formula; symmetry; case; functional; remark; highest phonon wavenumber at q = 0 (without LO–TO splitting) [1/cm]
GaZn2La3; P4/mmm, tetragonal; (100)-plane biaxial strain: -0.75%; PBEsol; without LO-TO splitting; 125
PtPdSe4; P21/c; -; r2SCAN+rVV10; without LO-TO splitting; 266
TlKI2; R3m, rhombohedral; +4.5% strain applied along the [11-20] axis; PET-OMat-S (machine-learned potential); without LO-TO splitting; 97
Ga3AlN4; Pmm2, orthorhombic; -; BEEF-vdW; without LO-TO splitting; 702
RbCaSbI6; P312; +1.5% biaxial strain in the (0001) plane; SG4; without LO-TO splitting; 184
Al2PtNi; P4/mmm, tetragonal; +0.8% strain applied along the [001] axis; r2SCAN; without LO-TO splitting; 344
CdSrSi; P63/mmc, hexagonal; -; PBEsol; without LO-TO splitting; 277
TaNa3Se3S; Cm, monoclinic; -; PET-OMAD-S (machine-learned potential); without LO-TO splitting; 412
MgZn3S4; P-4m2; -; PBEsol; without LO-TO splitting; 398
ScNaSe2; R3m; on the lattice of ScAgSe2; r2SCAN; without LO-TO splitting; 318
Ti6VMoC4; R3m; -; SevenNet-l3i5 (machine-learned potential); without LO-TO splitting; 689
Cu3Au-type Cu3Pt; -; -; HSE06; without LO-TO splitting; 224
FeIrSi2; P4/mmm; -; HSE06; "doubtful: the cells may be in different spin or electronic states, so their differences needn't come from the stated change; without LO-TO splitting"; 331
marcasite FeTe2; -; at 1.5 gigapascals; r2SCAN; without LO-TO splitting; 276
SnAg2MgTe4; I-4, tetragonal; +2.4% strain applied along the [100] axis; MACE-MPA-0 (machine-learned potential); without LO-TO splitting; 218
Pt2ScYMg; I-4m2, tetragonal; (001)-plane biaxial strain: +0.5%; r2SCAN; without LO-TO splitting; 341